Relaxed structures from a DFT study of P on W's site in free-standing monolayer 2H-WSe2

They can include metastable forms and reference structures, such as a clean host or a free molecule. Learned potentials proposed many of the starting structures, and made any amorphous part.

A slab (PSe72W35, charge -1), relaxed in rev-vdW-DF2:
108
Lattice="19.8263 0 0 -9.9132 17.1701 0 0 0 19" pbc="T T F"
Se 3.328 1.922 7.694
Se -0.055 2.094 7.654
Se 1.667 4.835 7.714
Se -1.678 4.858 7.723
Se -6.548 13.29 7.723
Se -8.13 16.078 7.655
Se -4.893 16.196 7.713
Se 16.507 1.85 7.812
Se 6.63 1.909 7.751
Se 9.925 1.905 7.777
Se 13.219 1.895 7.798
Se 4.967 4.788 7.751
Se 8.269 4.774 7.77
Se 11.568 4.766 7.779
Se 14.868 4.765 7.78
Se 6.612 7.642 7.778
Se 9.912 7.635 7.779
Se 13.216 7.63 7.774
Se -3.31 7.655 7.761
Se 0.005 7.665 7.76
Se 3.312 7.655 7.765
Se -4.94 10.477 7.76
Se -1.639 10.5 7.767
Se 1.66 10.508 7.779
Se 4.952 10.502 7.791
Se 8.25 10.5 7.798
Se 11.56 10.493 7.78
Se -3.273 13.342 7.759
Se 0.017 13.354 7.779
Se 3.31 13.357 7.813
Se 6.596 13.367 7.841
Se 9.855 13.367 7.809
Se -1.628 16.211 7.764
Se 1.659 16.208 7.791
Se 4.959 16.198 7.839
Se 8.427 16.313 8.198
P 0.692 0.398 9.232
W 1.67 2.933 9.37
W 4.962 2.865 9.411
W 8.264 2.862 9.446
W -1.701 2.973 9.406
W 0.004 5.747 9.422
W 3.305 5.738 9.432
W 6.611 5.725 9.447
W -3.306 5.762 9.445
W -1.654 8.598 9.447
W -6.577 11.428 9.445
W -3.295 11.439 9.447
W -8.193 14.209 9.406
W -4.935 14.301 9.42
W -1.641 14.307 9.45
W -6.537 17.15 9.369
W -3.292 17.163 9.43
W 11.565 2.863 9.465
W 14.872 2.861 9.47
W 9.915 5.724 9.457
W 13.218 5.726 9.457
W -4.952 8.589 9.452
W 1.656 8.596 9.451
W 4.954 8.586 9.461
W 8.262 8.583 9.466
W 11.568 8.583 9.456
W 0.002 11.448 9.461
W 3.297 11.44 9.48
W 6.587 11.432 9.489
W 9.914 11.448 9.469
W 1.643 14.305 9.48
W 4.934 14.296 9.527
W -0.001 17.168 9.46
W 3.282 17.158 9.489
W 8.217 14.268 9.574
W 6.551 17.146 9.573
Se -0.07 1.908 10.969
Se -8.297 16.157 10.968
Se 3.287 1.898 11.064
Se 6.596 1.907 11.108
Se 9.905 1.91 11.138
Se 16.539 1.941 11.148
Se -1.649 4.827 11.124
Se 1.648 4.769 11.104
Se 4.95 4.759 11.109
Se 8.258 4.767 11.13
Se 11.566 4.774 11.14
Se 14.875 4.784 11.134
Se -3.303 7.648 11.136
Se 0.002 7.637 11.12
Se 3.3 7.624 11.132
Se 6.607 7.623 11.138
Se 9.918 7.629 11.14
Se 13.221 7.633 11.135
Se -4.942 10.487 11.136
Se -1.651 10.494 11.136
Se 1.642 10.485 11.149
Se 11.581 10.49 11.133
Se -6.56 13.331 11.123
Se -0.012 13.35 11.148
Se -3.299 13.354 11.119
Se -4.958 16.212 11.104
Se -1.66 16.216 11.13
Se 13.214 1.917 11.153
Se 4.942 10.472 11.163
Se 8.267 10.485 11.153
Se 3.272 13.336 11.178
Se 6.564 13.306 11.218
Se 9.951 13.349 11.151
Se 1.627 16.214 11.162
Se 4.891 16.2 11.22
Se 8.105 16.125 11.346

A slab (PSe72W35, charge -2, net moment 1 μB), relaxed in rev-vdW-DF2:
108
Lattice="19.8263 0 0 -9.9132 17.1701 0 0 0 19" pbc="T T F"
Se 3.286 1.91 7.839
Se 6.607 1.903 7.824
Se 9.913 1.906 7.82
Se 13.22 1.903 7.823
Se 16.543 1.91 7.838
Se -1.653 4.81 7.811
Se 1.655 4.809 7.812
Se 4.953 4.771 7.824
Se 8.26 4.767 7.822
Se 11.567 4.767 7.822
Se 14.875 4.771 7.822
Se -3.302 7.645 7.815
Se 3.304 7.645 7.816
Se 6.608 7.631 7.823
Se 9.913 7.63 7.821
Se 13.219 7.631 7.821
Se 0.001 7.65 7.818
Se -4.945 10.488 7.816
Se -1.647 10.496 7.815
Se 1.648 10.496 7.816
Se 4.946 10.487 7.817
Se 8.259 10.494 7.824
Se 11.568 10.494 7.824
Se -6.579 13.331 7.812
Se -3.287 13.344 7.818
Se 0.001 13.35 7.815
Se 3.288 13.344 7.817
Se 6.58 13.332 7.812
Se 9.914 13.366 7.823
Se -8.144 16.19 7.804
Se -4.903 16.191 7.799
Se -1.639 16.21 7.816
Se 1.639 16.21 7.815
Se 4.902 16.19 7.796
Se 8.144 16.191 7.803
Se 0.001 1.958 7.857
W -1.644 2.925 9.5
W 1.648 2.923 9.501
W 4.953 2.86 9.502
W 8.262 2.858 9.501
W 11.566 2.858 9.5
W 14.875 2.861 9.499
W 6.609 5.724 9.501
W 9.914 5.722 9.501
W 13.219 5.724 9.5
W -3.304 5.754 9.5
W 0 5.755 9.501
W 3.305 5.754 9.502
W -4.952 8.589 9.5
W -1.652 8.599 9.5
W 1.654 8.599 9.501
W 4.953 8.589 9.501
W 8.262 8.585 9.501
W 11.566 8.584 9.501
W -6.589 11.433 9.501
W -3.294 11.44 9.5
W 0.001 11.448 9.5
W 3.295 11.44 9.501
W 6.59 11.434 9.501
W 9.914 11.448 9.501
W -8.202 14.274 9.501
W -4.932 14.294 9.501
W -1.64 14.304 9.5
W 1.641 14.303 9.5
W 4.933 14.295 9.5
W 8.205 14.275 9.5
P 9.915 16.449 9.502
W -6.501 17.153 9.501
W -3.282 17.151 9.501
W 0 17.165 9.5
W 3.282 17.151 9.499
W 6.5 17.15 9.499
Se 0 1.96 11.145
Se 3.286 1.91 11.164
Se 6.608 1.903 11.178
Se 9.914 1.906 11.18
Se 13.22 1.903 11.176
Se 16.542 1.909 11.161
Se -1.654 4.81 11.19
Se 1.654 4.809 11.19
Se 4.953 4.771 11.179
Se 8.26 4.767 11.179
Se 11.568 4.767 11.178
Se 14.875 4.77 11.177
Se -3.302 7.645 11.185
Se 3.303 7.645 11.187
Se 6.608 7.631 11.18
Se 9.914 7.63 11.18
Se 13.22 7.631 11.179
Se 0 7.65 11.184
Se -4.945 10.487 11.185
Se -1.647 10.496 11.185
Se 1.648 10.496 11.185
Se 4.946 10.488 11.185
Se 8.259 10.494 11.178
Se 11.568 10.494 11.178
Se -6.578 13.331 11.19
Se -3.287 13.344 11.183
Se 0.001 13.35 11.185
Se 3.288 13.344 11.183
Se 6.58 13.332 11.189
Se 9.914 13.366 11.179
Se -8.145 16.19 11.198
Se -4.903 16.191 11.204
Se -1.639 16.21 11.185
Se 1.64 16.21 11.184
Se 4.903 16.191 11.203
Se 8.145 16.191 11.197
